When a neutral Mn vacancy in a sheet of MnAsS4 (36-atom cell) is calculated with GGA-PBEsol, the electronic DOS in a window of about ±0.4 eV centered on the Fermi energy is 0.346 states/eV per atom, the DOS spin polarization near EF is -17.97 %, the cell spin magnetic moment is 8.9 Bohr magnetons and the largest local magnetic moment (spin contribution) is 2.396 Bohr magnetons.
We ran r²SCAN on the (10-11) surface of hexagonal dihafnium sulfide (Hf2S) in P6_3/mmc (5.6 Å film) and found that its WF is 4.13 eV.